Computed values

(111) surface of iridium with 25% of its fcc hollows occupied by oxygen in a 2×2 superstructure, surface Ir atom (bonded to 9 Ir, and to S of the adsorbate; 1.1 Å below the adsorbate-free surface's top heavy atom) beside intact adsorbed EtSH, coverage 0.98 per nm²
functional: r²SCAN ΔSCF on r²SCAN+rVV10 geometries
remark: its lab check passed, but had no case like this
core-level Ir 4f7/2 binding energy (from the Fermi level, calibrated to one measured line): 60.52 eV
core-level Ir 4f7/2 binding-energy shift (relative to the substrate's own line): -0.29 eV
initial-state part of the Ir 4f7/2 shift (relative to the substrate's own line): -0.47 eV
final-state (screening) part of the Ir 4f7/2 shift (relative to the substrate's own line): 0.18 eV